DFT results

formula, case, functional, remark, "core-level Mo 3d5/2 binding energy (from the Fermi level, calibrated to one measured line) [eV]", core-level Mo 3d5/2 binding-energy shift (relative to the substrate's own line) [eV]
bare Mo(110), "surface Mo atom (bonded to 10 Mo, and to 2 C of the adsorbate; 0.1 Å above the adsorbate-free surface's top heavy atom; one of 2 alike) beside intact adsorbed Ru(EtCp)2, coverage 0.89 per nm²", PBEsol ΔSCF on r2SCAN+rVV10 geometries, "its lab check passed, but had no case like this; partly dissociated, with a bond stretched by over 18%", 227.69, -0.21